First-principles data

zhangpeishanite (BaFCl), neutral Ba_i, relative to the pure elements, supercell of 24 atoms by SevenNet-0 (machine-learned potential) -> formation energy E_f 2.73 eV